Calculated properties

We ran scalar-relativistic Hartree-Fock on the Tc + Lu system (two neutral atoms in free space) (lowest electronic state found, unrestricted calculation) (remark: unlike r2SCAN's) and found that its net unpaired electron count at an internuclear distance of 0.35 Å is 4, its net unpaired electron count at an internuclear distance of 0.4 Å is 2, its net unpaired electron count at an internuclear distance of 1.6 Å is 2, its net unpaired electron count at an internuclear distance of 1.8 Å is 4 and its net unpaired electron count at an internuclear distance of 2 Å is 4.

We ran r2SCAN+rVV10 on the reaction HF(g) → F(surface) + 1/2 H2(g) on clean Cu(110) surface after uptake of 11.2 F atoms/nm² (lateral cell area of 0.72 nm²) (remark: this method missed its lab check; a rebuilt layer, which a real surface needn't reach) and found that its integral reaction energy at this coverage, averaged from zero coverage is -0.32 eV.

We ran HSE06 on r2SCAN geometries on an In atom (with a share of the trapped electrons; neighbours O at 2.20, 2.27 and 2.35 Å; nearest metal Zn at 2.88 Å; 3.05 Å from the defect) at interstitial H (charge -1; as a hydroxyl; nearest metals Ga at 2.4 Å, Zn at 2.5 Å, In at 3.1 Å, Ga at 3.4 Å and Zn at 3.7 Å) in amorphous In-Ga-Zn-O (In:Ga:Zn = 1:3:2) (remark: such values missed their lab check, which had only other elements; a learned potential made the glass; it may ionize in a larger cell; metals trap two of the electrons, and in HSE06 such forms are almost never as stable as charge +1) and found that its ¹¹⁵In NMR quadrupolar coupling parameter C_Q is 329 MHz and its asymmetry ηQ of the quadrupole coupling tensor is 0.53.

When MoYC₂ (space group Pnma) (at the r2SCAN equilibrium geometry, lattice constants ordered b < a < c) is calculated with LAK, the ballistic conductance per unit area across the (111) plane is 0.385 ×10¹⁵ S/m².

We ran r2SCAN on the 18 In atoms in amorphous In-Ga-Zn oxide (In:Ga:Zn = 1:1:2) (defect-free, quenched sample 1) (remark: not checked against measurements; a learned potential made the glass) and found that its initial-state In 1s XPS shift (std. dev. over atoms) is 0.32 eV, its most negative deviation of the initial-state indium 1s binding energy from its mean is -0.66 eV and its max. initial-state In 1s BE shift (vs. the mean of these In atoms) is 0.62 eV.

When H interstitial in 1:4:1 (In:Ga:Zn) amorphous In-Ga-Zn oxide (174-atom cell, configuration 8) is calculated with r2SCAN (remark: a learned potential made the glass; not checked against measurements), the ⟨E⟩ over all O sites minus E of the most stable configuration found, charge state +1 is 1.04 eV and the standard deviation of the energy over all O sites, charge +1 is 0.37 eV.

We ran r2SCAN on the (Hᵢ + Zr_Al) complex in alpha-Al₂O₃ (charge -2, C3 symmetry, local vibrational mode: the highest of 2, an asymmetric Al-H-Zr stretch) and found that its fractional contribution of the defect's hydrogen atom to the kinetic energy of the mode is 0.99 and its tilt of the defect H atom's oscillation direction away from the c-axis is 0 °.

We ran LAK on r2SCAN geometries on the P63mc phase of ZnO incorporating 1.2×10²¹ Cd atoms per cm³ in place of 2.78% of its Zn atoms (neutral dopants in a periodic supercell, undoped r2SCAN lattice parameters, without SOC) (remark: not checked against measurements) and found that its CB group velocity divided by that of the pristine host, corrected for supercell folding and taken at the level one electron per impurity atom would reach is 0.99, its unfolded conduction-band spectral weight at the Fermi level expected for one electron per dopant is 98 %, its site-projected CB weight on Cd (at the filling level for 1 electron/dopant) is 3.4 % and its CB weight on replaced host atom (undoped, at EF for n = N_dopant) is 1.2 %.

We ran HSE06 on O_i in an Mo(110)/a-Al₂O₃/Mo(110) stack (at a depth of 3.3 Å into the electrode from interface 1, 8.9×10¹³ cm⁻²) (remark: one site in one model; only its sign was checked against measurements) and found that its change in electron barrier height, ΔΦB,n (positive = higher EWF) is -0.06 eV.

When Al(CH₃)₂Cl₂(ads) → Al(CH₃)Cl₂(ads) + CH₃(ads) on Al-terminated theta-CuAl₂(001) is calculated with RPBE//rev-vdW-DF2 (remark: this method puts whole depositions too far uphill), the ΔE_rxn (species adsorbed separately) is -0.39 eV.

We ran ωB97X-D3(BJ) on gaseous Pt(CO)3(PH3)⁺ (doublet, cation of: tricarbonyl(phosphine)platinum) and found that its highest Hirshfeld spin population on one carbonyl ligand is 0.15 and its PH3 ligand spin population (Hirshfeld) is 0.13.

When MnP-type PdSi(010) under a thin melt-quenched Al2O3 layer (layer of 51 atoms per nm², mean of 2 samples, 137 Å² surface cell) is calculated with PBEsol + Boltzmann transport (remark: the same calculation in r2SCAN missed its lab check on pure metals; a learned potential made the layer), the diffusivity of surface scattering, 1 - p (0 if perfectly specular) is 0.855, the current-direction-averaged slope of film resistivity versus inverse thickness per surface, thick-film limit is 19.99 μΩ cm nm, the (ρ_film − ρ0)·t/2 for a thick film with two identical surfaces, j ∥ [100] is 14.32 μΩ cm nm and the (ρ_film − ρ0)·t/2 for a thick film with two identical surfaces, j ∥ [001] is 25.72 μΩ cm nm.

When SiH₂Cl* -> SiH₂* + Cl* on δ-Ni₂Si(100) with Ni termination, in the b < a < c setting is calculated with r2SCAN+rVV10//rev-vdW-DF2 (remark: not checked against measurements), the ΔE_rxn (species adsorbed separately) is 0.22 eV.

We ran transition-state theory on r2SCAN+rVV10 on the reaction SiMe2(NMe2)2 → SiC6H18N2(H)* (in which the surface's O-H bond parts, with what it took from the surface in brackets; SiMe2(NMe2)2 = bis(dimethylamino)dimethylsilane) on H/O/TiN(111) with a full O layer on the next-layer N sites and an H:O ratio of 1:3, H sitting on O (supercell area 0.93 nm², p_gas = 10 Pa) (remark: this method missed its lab check on sticking probabilities; no saddle was found; the product can fall back, so it assumes a further step that takes 1 s) and found that its log10 of the net turnover frequency in s⁻¹ at 150 °C, neglecting competing reactions is -0.9, its log10 of the net turnover frequency in s⁻¹ at 250 °C, neglecting competing reactions is -3.6, its log10 of the net turnover frequency in s⁻¹ at 350 °C, neglecting competing reactions is -5.3 and its log10 of the net turnover frequency in s⁻¹ at 450 °C, neglecting competing reactions is -6.6.

When the reaction CH3N(C)CH2C* → CH3NC* + CH2C* on Al/Co-terminated CoAl(110) is calculated with r2SCAN+rVV10//rev-vdW-DF2 (remark: the same calculation in rev-vdW-DF2 missed its lab check; the energy of spin polarization is rev-vdW-DF2's; the slab's lower magnetic state isn't used), the activation energy from the adsorbed reactant is 1.17 eV.

We ran HSE06 ΔSCF on r2SCAN+rVV10 geometries on a C atom (bonded to 2 H and C, and to Ga of the surface) of intact adsorbed C2H4 on amorphous InGaZnO₄ with 6.9 OH groups/nm² (coverage = 0.86/nm2) (remark: not checked against measurements; one small patch, and a learned potential made the glass; the surface is metastable, as it has a lower form; a bond of the surface opens) and found that its C 1s core-level shift with respect to C bound to 2 H and another C in gaseous C₂H₄ is -2.15 eV.